rock-salt CaO in Fm-3m by hybrid DFT (HSE06) (remark: or more) => smallest HSE06-calculated vertical energy difference between the electron band and the next band near the CB edge 3 eV
AcAgO2 in R-3m by hybrid DFT (HSE06) (remark: or more) => smallest HSE06-calculated vertical energy difference between the electron band and the next band near the CB edge 3 eV
YAgO2 in R-3m by hybrid DFT (HSE06) (remark: or more) => smallest HSE06-calculated vertical energy difference between the electron band and the next band near the CB edge 3 eV
Mg3ZnO4 in Pm-3m by hybrid DFT (HSE06) (remark: or more) => smallest HSE06-calculated vertical energy difference between the electron band and the next band near the CB edge 3 eV
Mg4Zn3O7 in P63 by hybrid DFT (HSE06) (remark: or more) => smallest HSE06-calculated vertical energy difference between the electron band and the next band near the CB edge 3 eV